crystal  space group  system  theory  lowest As–Ge antisite pair formation energy [eV]
chalcopyrite CdGeAs2  I-42d  elements: As and Ge  DFT-r2SCAN  1.31
ZnHgGe2As4  I-4  elements: As and Ge  DFT-r2SCAN  1.09